Computed values

r2SCAN gives Ti3Pd4Cu2 in C2/c a formation energy of -0.5 eV per atom.
r2SCAN predicts that Rb2Zr(PO4)2 in P-3, #147 has an average QTAIM charge of Rb of 0.90 e, an average QTAIM charge of Zr of 2.82 e, an average QTAIM charge of P of 3.88 e and an average QTAIM charge of O of -1.55 e.
r2SCAN gives MgHfIrPt in I-4m2, #119 a wavelength of the reflectance dip of 400 nm and a reflectance at the dip of 40 %.
r²SCAN+rVV10 shifted to the HSE06 gap gives RbLiMgPo2 in I-4m2 a long-wavelength refractive index of 2.40, an electronic part of the relative permittivity (εel) of 5.76, an optical constant n at 589 nm of 2.70, an optical birefringence (λ → ∞) of 0.038, a Δn(589 nm) of 0.148 and an energy at which direct absorption first reaches 1 per micrometre of 2.19 eV.